First-principles data

Sc3MoRu4 in R-3m by r2SCAN meta-GGA => formation energy per atom -0.51 eV/atom
BaNdCo2O5 in P4/mmm by r2SCAN+U => ε_2^inter(3 eV) 1.5, ε_2^inter(5 eV) 1.5
MgNi3Si6 in R-3m by r2SCAN meta-GGA => calculated band gap 0.00 eV
NiPaIrO6 in P42nm by r2SCAN+U shifted to the HSE06 gap => ordinary index n_o at 589 nm (E ⊥ c) 3.03, refractive index along the c axis at 589 nm 3.05